compound	system	functional	remark	result
GaN(10-10), with one F on each top Ga and one H on each top N	N atom (in C8H25HfN4; bonded to H, 2 C and Hf; donating an H bond to N) of reacted Hf(NMe2)4 (turned into C8H25HfN4 (with H from the slab, on F)), coverage = 1.01/nm2	r2SCAN+rVV10	other products may be lower	d(N–H) 1.03 Å; shortest N–C bond length 1.47 Å; maximum N–C bond length 1.48 Å; d(N–Hf) 2.43 Å; hydrogen-bond distance from the donated H to the N acceptor 2.06 Å; Δz above the uppermost heavy atom of the adsorbate-free surface 1.3 Å
amino-functionalized (001) facet of monoclinic-phase HfO₂, carrying 3.8 NH₂ bridges and 3.8 OH bridges per nm²	surface N atom (bonded to 2 H and 2 Hf, and to Hf of the adsorbate; donating an H bond to Cl; 0.1 Å above the adsorbate-free surface's top heavy atom) beside intact adsorbed HfCl4, coverage = 0.95/nm2	r2SCAN+rVV10	the surface is metastable, as it has a lower form	d(N–H) 1.02 Å; shortest N–Hf bond length 2.33 Å; maximum N–Hf bond length 2.39 Å; bond length between surface N and adsorbate Hf 2.59 Å; hydrogen-bond distance from the donated H to the Cl acceptor 2.47 Å